Simulation summary

At the DD-PBE0 on HSE06 geometries level, the Si_Y-Si_Y complex in cubic yttrium sesquioxide (charge +1, spin 1/2, on the Y site with 6 O at a mean 2.28 Å and the Y site with 6 O at a mean 2.28 Å, about C1 symmetry, nucleus: Si with 4 O at 1.65 to 1.70 Å, part of the defect, 3.63 Å from the atom with the most spin) (remark: this charge is never the stable one) shows a spin density integrated over the atom's Voronoi cell of 0.001 electrons. According to harmonic transition-state theory on r²SCAN+rVV10//rev-vdW-DF2, the reaction Pt(CH3)3(Cp)* → Pt(CH2)(CH3)2(Cp)* + H* on Si-terminated PtSi(011) (axes b < a < c) precovered with 3.8 N(CH3)2 per nm² (1.58 nm² surface supercell) (remark: the same calculation in rev-vdW-DF2 missed its lab check on clean surfaces' barriers; may be too fast, as any rise to the separated fragments isn't counted) has a log10(k1/s⁻¹), forward step, T = 200 °C of -1.9, a log10(k1/s⁻¹), forward step, T = 300 °C of 0.5, a log10(k1/s⁻¹), forward step, T = 400 °C of 2.3 and a log10 of the reactive sticking coefficient at 300 °C, neglecting site blocking by the layer of -12.8. At the r2SCAN level, an O vacancy with added F near the interface of amorphous ZrO2 on amorphous Al2O3 (0.1 Å into the amorphous Al2O3 from interface 1) (remark: one site in one model; the glass itself may hold the carrier; the defect moves or rebonds away from this site; includes a wider rearrangement of the stack; the same calculation in HSE06 missed its lab check) shows a defect level (+1/-1) above EV of a-ZrO2 of 3.76 eV. At the HSE06 on r²SCAN geometries level, a Zn atom (bonded to 4 O; to 5 O without the defect; 2.25 Å from the defect) at interstitial H (charge -1; as a hydroxyl; nearest metals Zn at 2.2 Å, In at 2.4 Å, In at 2.5 Å, In at 2.7 Å and In at 3.1 Å) in amorphous In-Zn oxide (In:Zn = 5:1) (remark: such values missed their lab check; a learned potential made the glass; the structure isn't a minimum in HSE06; it may ionize in a larger cell; metals trap two of the electrons, and in HSE06 such forms are almost never as stable as charge +1; includes a lasting rearrangement of the glass) shows an electric quadrupole interaction constant C_Q(⁶⁷Zn) of 28.2 MHz. According to rev-vdW-DF2, the band of the antisymmetric Hf-O stretch of O bonded to three Hf and Mo (mixed with the Hf-F stretch of F bonded to Hf and Mo; one mode per cell) at the reacting site after the step MoF6 → MoF5* + F* on clean (-111) facet of m-HfO2 (1.3 nm² supercell) (remark: not checked against measurements; other bonds also changed, which the equation doesn't show; the product may have lower forms; less sure, as it couples to atoms that were held) has an infrared intensity per cell for polarization perpendicular to the surface of 2.3 km/mol. At the r²SCAN+rVV10 level, the ligand transfer F* + B(CH3)3 → CH3* + BF(CH3)2, which hands CH3 to the added Al atom (originally bonded to 5 F) on α-AlF3(01-12) + 1 AlF3 (surface unit cell of 1.92 nm²) (remark: this method missed its lab check on barriers; a higher saddle may lie on the way; the saddle covers only a later part of the step) shows a barrier height measured from the adsorbed state of 1.40 eV, an ETS relative to the separated reactants of 0.67 eV and a highest overall barrier between any state and a later state, with the desorption step counted of 1.40 eV. According to DD-r²SCAN, Mo on Al's site in wurtzite AlN (space group P63mc) (net spin 2 μB at charge +1 and 1 μB at charge 0) (remark: the spin is unsure; a lower electronic state was found; such values missed their lab check) has a FWHM at 0 K of the luminescence from electron capture by a centre of charge +1 of 0.50 eV and a FWHM at 0 K of the luminescence from hole capture by a centre of charge 0 of 0.50 eV. At the HSE06 ΔSCF on r²SCAN+rVV10 geometries level, a Si atom (in SiH3; bonded to 3 H, and to Si of the surface) of the adsorbed product of the step Si-H* + SiH3(NiPr2) → Si-SiH3* + HNiPr2 on H-terminated Si(110) (one H per top-layer Si atom) (adsorbed at a surface density of 0.80 × 10¹⁴ per cm²) (remark: not checked against measurements; the product may have lower forms) shows a ΔBE(Si 2p3/2) vs. Si bonded to 3 H and N in SiH3(NiPr2)(g) of -1.69 eV. At the r2SCAN level, the Cd_In-V_P complex in zinc-blende indium monophosphide (minimum-energy configuration at every charge state) shows a defect relaxation volume for q = 0 of -11.5 Å^3, a biaxial strain coefficient of the defect formation energy ((001) plane, tensile positive), lowest value over all orientations, charge state 0 of 26 meV/%, a largest (most positive or least negative) strain derivative of the formation energy among defect orientations, (001) biaxial tension, q = 0 of 81 meV/%, a dE_f/dε for uniaxial stress ∥ [110] (ε > 0 in tension, q = 0, min. over orientations) of 7 meV/% and a dE_f/dε for uniaxial stress ∥ [110] (ε > 0 in tension, q = 0, max. over orientations) of 74 meV/%. According to HSE06, the point defect Ta_Al in Al8SbAs7 (space group F-43m) (ordered alloy, 16e Wyckoff site, 4-fold As coordination, average bond length 2.48 Å) (remark: spin-orbit coupling matters here, and is left out; less sure for a partly filled d or f shell) has a transition level ε(0/+) measured from the VBM of 0.71 eV and a transition level ε(0/+) measured down from the CBM of 0.95 eV. At the ωB97X-D3(BJ) level, the transition state of the gas-phase reaction Ru(cyclo[CHCHCHCHN])(EtCp) + Si(NH2)4 → Ru(cyclo[CHCHCHCHN])(NH2) + Si(NH2)3(cyclo[C(CH2CH3)CHCHCHCH]) (singlet path, step 1 of 2; second reactant: a molecular model of an amino group; surface modeled: silicon nitride) shows a Si–C distance (bond formed in the reaction) of 2.15 Å and a silicon-carbon bond order from Mayer analysis for the bond that the reaction forms of 0.57. According to HSE06, (Sr, W)-codoped t-Hf0.5Zr0.5O2 (P42/nmc) with dopants on 3.12% and 3.12% of cation sites, respectively (zero stress, one Hf15Zr15SrWO64 special quasirandom structure (SQS)) (remark: not checked against measurements; the tetragonal cell is distorted, and is tetragonal only on average) has a calculated VBM–CBM gap (counting any defect levels) of 4.5 eV. According to r2SCAN, an extra Ga atom in amorphous Ta2O5 (charge +3, mean over cells) (remark: a learned potential made the glass) has a q_Bader(Ga) at the migration saddle of 1.95 e, a total spin magnetic moment at the top of the migration barrier of 0.0 μB, a minimum Ga–neighbour separation at the saddle point of the migration path of 1.81 Å and a strain energy of the glass at the transition state of migration of 5.14 eV. According to RPBE//rev-vdW-DF2, the reaction MoCp2Cl2(g) + 5/7 (CH3)3CNH2(g) → Mo(s) + 16/7 CpH(g) + 5/7 CH3CN(g) + 2 HCl(g) (remark: this method missed its lab check, putting depositions too far uphill) has an electronic reaction energy ΔEr of 2.41 eV, a Gibbs free energy of reaction at 200 °C and 1 bar partial pressure of each gas of -0.51 eV, a Gibbs free energy of reaction at 300 °C and 1 bar partial pressure of each gas of -1.03 eV and a Gibbs free energy of reaction at 400 °C and 1 bar partial pressure of each gas of -1.54 eV. At the CCSD(T)//PBE0-D3(BJ) level, the gas-phase reaction Cu(C5Me5) → Cu + C5Me5 (remark: not checked against measurements; the program warned about an electronic state) shows a bond dissociation enthalpy, ΔH_298 of 225.5 kJ/mol. At the DD-r²SCAN level, the point defect B_i in quartz (silicon(IV) oxide) (space group P3_221) (total magnetic moment 0 μB for q = +3 and 1 μB for q = +2) (remark: one charge is never the lowest (negative U); an unsure charge correction; from an extrapolated curve; such values missed their lab check) shows an energy released on relaxing charge state +2 from the equilibrium geometry of charge state +3 to its own of 3.75 eV. At the HSE06 on r²SCAN geometries level, α-Ga2O3 (R-3c) with Ti on 3.12% of the Ga sites (1.3×10²¹ cm⁻³) (periodic array of neutral dopants, at the undoped r2SCAN lattice, site symmetry 1, no spin-orbit coupling) (remark: not checked against measurements; another form is close in energy, and other methods may prefer it) shows a change in VBM energy due to doping, with the host atom cores as reference of -0.015 eV, a spectral weight retained by the valence band edge of 97 %, a Ti character at the top of the valence band of 0.1 %, an exchange splitting of the valence band maximum (minority minus majority spin) of 0.005 eV, a change in CBM energy due to doping, with the host atom cores as reference of 0.104 eV and an unfolded spectral weight of the conduction band minimum of 97 %. At the r2SCAN level, an O atom (bonded to 3 In and 1 Zn; 3.22 Å from the defect) at interstitial H (charge -1; as a hydroxyl; nearest metals In at 2.5 Å, In at 2.6 Å, In at 2.6 Å, Ga at 2.7 Å and Zn at 3.0 Å) in amorphous In-Ga-Zn oxide (In:Ga:Zn = 5:1:3) (remark: not checked against measurements; a learned potential made the glass; it may ionize in a larger cell; metals trap two of the electrons, and in HSE06 such forms are almost never as stable as charge +1; without the cell's charged background, about 0.2 eV higher per unit of positive charge; with the core hole its sign may differ) shows an initial-state oxygen 1s core-electron binding energy minus its mean value in the film without defects of 0.11 eV and a change in the atom's initial-state O 1s binding energy on introducing the defect of -0.17 eV. According to r2SCAN, the (01-12) surface of Sc (space group P63/mmc) (15.4 Å slab, relaxed in the 1×1 cell, cut between atomic planes 1.29 Å apart) (remark: a lower, probably false magnetic state was set aside) has a vacuum work function of 3.0 eV. Experiment gives Sc (hcp, P63/mmc) a work function of 3.5 eV. According to optB88-vdW//rev-vdW-DF2, Co(acac)3 adsorbed on Si-terminated CoSi2(111) precovered with 2.0 N(CH3)2 per nm² (1.49 nm² cell, acac: acetylacetonate) (remark: the same calculation in rev-vdW-DF2 missed its lab check on clean surfaces) has a surface binding energy of the adsorbate, Eb (negative if bound) of -1.32 eV. At the transition-state theory on rev-vdW-DF2//r²SCAN+rVV10 level, the reaction N-Ti(C5H5)(NMe2)2* + NH3 → N-Ti(C5H5)(NH2)(NMe2)* + HNMe2 (co-reactant's ligand exchange; following N-H* + TiCp(NMe2)3 → N-Ti(C5H5)(NMe2)2* + HNMe2; the grafted Ti is bonded to one N of the surface) on TiN(111), with a full layer of NH in the places of the next N (0.93 nm² cell) (remark: r2SCAN+rVV10 missed its lab check on barriers; a higher saddle may lie on the way) shows a log10 r (r in s⁻¹ per free site), from the gas phase at 1 Torr and 100 °C of -6.6, a log10 r (r in s⁻¹ per free site), from the gas phase at 1 Torr and 200 °C of -4.7, a log10 r (r in s⁻¹ per free site), from the gas phase at 1 Torr and 300 °C of -3.4, a log10 r (r in s⁻¹ per free site), from the gas phase at 1 Torr and 400 °C of -2.5, a log10 k (s⁻¹) for barrier crossing from the adsorbed state, 100 °C of -3.0 and a log10 k (s⁻¹) for barrier crossing from the adsorbed state, 200 °C of 0.0. According to HSE06, vacant O site in amorphous In–Sn–Zn oxide (In:Sn:Zn = 1:1:1) (mean over 3 sites with 2 In + 1 Sn + 1 Zn around the O site, Fermi level at the conduction band minimum, against ½O2) (remark: a learned potential made the glass; not checked against measurements) has a formation energy at charge +2 of 2.94 eV. According to r2SCAN, a Ga atom (bonded to 4 O; 2.41 Å from the defect) at interstitial H (charge +1; as a hydroxyl; nearest metals Zn at 2.4 Å, Ga at 2.4 Å, Zn at 2.6 Å, In at 2.7 Å and Ga at 3.3 Å) in a-InGaZnO (In:Ga:Zn = 1:1:4) (remark: not checked against measurements; a learned potential made the glass; includes a lasting rearrangement of the glass; without the cell's charged background, about 0.2 eV higher per unit of positive charge; with the core hole its sign may differ) has an initial-state gallium 1s core-electron binding energy minus its mean value in the film without defects of 0.40 eV and a change in the atom's initial-state Ga 1s binding energy on introducing the defect of 0.35 eV. At the DD-PBE0 level, oxygen vacancy (V_O) in amorphous indium silicon oxide with In:Si = 14:1 (mean over sites, Fermi level at the conduction band minimum, against ½O2) (remark: a learned potential made the glass; not checked against measurements; some of its traps are shallow in r2SCAN, and may ionise in a larger cell) shows a formation energy at charge 0 of 3.41 eV. At the r2SCAN level, oxygen vacancy (V_O) in amorphous tin zinc oxide with Sn:Zn = 2:1 (remark: a learned potential made the glass; not checked against measurements) shows a site-to-site spread (SD) of the lowest single-jump vacancy barrier, q = +2 of 0.34 eV. According to LAK on r²SCAN+rVV10 geometries, 2H-MoTe2:W (P63/mmc, [W] = 5.4×10²⁰ cm⁻³, 4.17% of Mo sites) (layered bulk crystal, periodic neutral dopants, pristine r2SCAN+rVV10 cell, no SOC) (remark: not checked against measurements) has a change in VBM energy due to doping, with the host atom cores as reference of -0.001 eV, a spectral weight retained by the valence band edge of 100 %, a W character at the top of the valence band of 2.2 %, a change in CBM energy due to doping, with the host atom cores as reference of 0.004 eV, an unfolded spectral weight of the conduction band minimum of 99 % and a projection of the CBM state onto W of 1.7 %. According to r²SCAN+rVV10, the reaction Ga-O + HBr → Ga-Br + H-O of one molecule with one Ga-O bond in InGaZnO4 with an amorphous structure (site: 1.89 Å Ga–O bond (typical), attacked Ga CN 5 (O), leaving O with 2 Ga, 1 Zn and 1 In neighbours at 97°, 99° and 136° to the bond) (remark: a learned potential made the glass; other bonds change too; the molecule falls apart with no barrier; the attacked bond doesn't fully break; includes a lasting rearrangement of the glass) has a zero-point energy correction to the reaction energy (relative to the free gas and the empty glass) of 0.18 eV. According to rev-vdW-DF2, Ti(CH3)Cl3 adsorbed on the H-precovered Si-terminated C54-TiSi2(111) surface (17.6 H/nm²) (1.36 nm² surface supercell) (remark: this method missed its lab check on clean surfaces; the surface itself rearranges; the layer rearranges into a higher form than its reference, and a lower one may exist; it may split as it lands; the layer has a lower arrangement that the search missed; the search may have missed a lower arrangement of the layer; may include a further rebuilding of the surface) has a surface binding energy of the adsorbate, Eb (negative if bound) of -0.74 eV. At the HSE06 level, an O atom (bonded to 3 Al at 1.75 to 1.82 Å; 3.5 Å from the defect's centre; 3.4 Å into the amorphous Al2O3 from the interface) at an O vacancy with added 2 H (charge +2; 0.4 Å into the amorphous Al2O3 from the interface) in a stack of amorphous Al2O3 film on amorphous SiO2 (remark: one small model of the interface; includes a wider rearrangement of the stack) shows an O IAO charge (ground state) of -0.90 e. According to r2SCAN, mode I cleavage on (11-20) in titanium (Ti) (space group P6_3/mmc) (cleaved between atomic layers spaced 1.47 Å apart) (remark: in r2SCAN the structure is unstable, or nearly so, even before it's strained) has an areal density of broken bonds of 50.9 per nm² and a longitudinal elastic constant normal to the plane of 190 GPa. According to HISS, an ordinary Hf–O bond near the interface between the HfO2 film and the GaAs(110) surface (1.8 Å into the amorphous HfO2 from interface 1, the upper (110) face of GaAs against HfO2, total charge 0, reaction: Hf-O + H2 → Hf-H + H-O) (remark: one path at one site in one model; the products have a lower arrangement; not checked against measurements) has an energy of the final state with respect to the neutral site plus free H2 of 1.26 eV. At the HSE06 level, the Li_Ga-N_O complex in β-gallium sesquioxide (space group C2/m) (charge 0, spin 1/2, on the O site with 3 Ga at a mean 1.91 Å and the Ga site with 6 O at a mean 2.00 Å, about C1 symmetry, nucleus: O with 3 Ga at 1.83 to 1.99 Å, 2.63 Å from the atom with the most spin) shows a smallest-magnitude principal value of the ¹⁷O hyperfine tensor of -2.96 MHz, an oxygen-17 hyperfine interaction tensor eigenvalue with the middle absolute value of -3.24 MHz, a ¹⁷O A-tensor eigenvalue of largest magnitude of -14.9 MHz and a core spin-polarisation contribution to A_iso(¹⁷O) of 2.90 MHz.